amorphous InGaZnO4 quenched at 3 K/ps, Zn atom (neighbours O at 1.95, 1.95, 1.96 and 2.00 Å; nearest metal In at 3.00 Å; 4.76 Å from the defect) at an O vacancy (charge +1; the missing O was bonded to 2 Ga and 1 Zn; nearest metals Ga at 1.8 Å, Zn at 2.0 Å, Ga at 2.6 Å, Ga at 3.0 Å and Zn at 3.5 Å)
functional: r2SCAN
remark: a learned potential made the glass; this form is never the stable one in HSE06
net s spin on the atom (in its PAW sphere): 0.003 electrons
net p spin on the atom (in its PAW sphere): 0.002 electrons
net d spin on the atom (in its PAW sphere): 0.004 electrons